Computed values

We ran PBEsol on LaAl (P63/mmc) and found that its e-ph resistivity at 300 K (I ∥ ab) is 66.54 uOhm cm, its e-ph resistivity at 300 K (I ∥ c) is 49.99 uOhm cm, its λ_e-ph is 0.704 and its electronic mean free path ℓ at 300 K is 2.867 nm.

When rock-salt calcium monoselenide (Fm-3m, No. 225) (+1.5% strain applied along the [111] axis) is calculated with DD-RSH-CAM, the theoretical E_gap is 3.53 eV. Experiment gives unstrained CaSe (NaCl type, Fm-3m) a band gap of 3.85 eV (single crystal, 2 K, indirect, X conduction band to Gamma valence band).

When ordered MgSi0.5Ge0.5P2 (I-4, No. 82) is calculated with PBEsol (remark: without LO-TO splitting), the highest Γ-point phonon frequency is 469 1/cm.

When CuPt-ordered In0.5Ga0.5P (+1% (10-10) biaxial strain) is calculated with PBEsol+D3(BJ), the theoretical minimum direct energy gap is 0.545 eV. Measurements on unstrained In0.5Ga0.5P (CuPt-ordered, R3m) find a band gap of 1.85 eV (298 K, ordered alloy, smallest gap observed).